{"compound": "monoclinic HfO2(-111) hydroxylated to 2.3 bridged and 2.3 terminal OH groups/nm²", "system": "surface O atom (bonded to 2 Hf, and to Zn of the adsorbate; 0.7 Å below the adsorbate-free surface's top heavy atom) beside the adsorbed product of the step O-ZnEt* + H2O → O-Zn(OH)* + C2H6 (earlier: ZnEt2 binds at O-H and loses Et as C2H6), surface concentration Γ = 0.76 nm⁻²", "method": "r2SCAN on r2SCAN+rVV10 geometries", "remark": "the product may have lower forms", "Bader charge of O (ground state) [e]": -1.26, "Bader charge of O (with the core hole, counting its charge) [e]": -0.76}